GaInPAs (R3m) was studied in PBEsol, where its E_form equals -0.22 eV per atom.
Within r2SCAN+SOC, TiW2N3 (I4/mmm) is found to have an E_form of -0.56 eV per atom.
InAlMgO₄ (R3m) was studied in SevenNet-0 (machine-learned potential), where its E_form equals -2.43 eV per atom.
In₅Sc₃N₈ (P4̄2m) was studied in LDA (remark: doubtful: it includes the strain energy of another functional's geometry), where its E_form equals -1.01 eV per atom.
Within PBE, Au₃CuSn₄ (P3̄m1) (remark: doubtful: it includes the strain energy of another functional's geometry) is found to have an E_form of -0.14 eV per atom.
Within rSCAN, TaNbO₅ (P2/m) (remark: doubtful: it includes the strain energy of another functional's geometry) is found to have an E_form of -2.93 eV per atom.
PbCd₆S₇ (R3m) was studied in PET-OMat-S (machine-learned potential), where its E_form equals -0.60 eV per atom.
Within LAK, Hg2Sn2S2TeSe (Pmm2) (remark: doubtful: it includes the strain energy of another functional's geometry) is found to have an E_form of -0.11 eV per atom.
TiRuNiPt (P4mm) was studied in PBE (remark: doubtful: it includes the strain energy of another functional's geometry), where its E_form equals -0.29 eV per atom.
In6WO12 (R-3) was studied in PBE (remark: doubtful: it includes the strain energy of another functional's geometry), where its E_form equals -1.64 eV per atom.
MgZn₂O₃ (P6₃mc) was studied in PBE+D3(BJ) (remark: doubtful: it includes the strain energy of another functional's geometry), where its E_form equals -1.88 eV per atom.
Within PW91, MnFe (Pm-3m) (remark: doubtful: it includes the strain energy of another functional's geometry) is found to have an E_form of 0.15 eV per atom.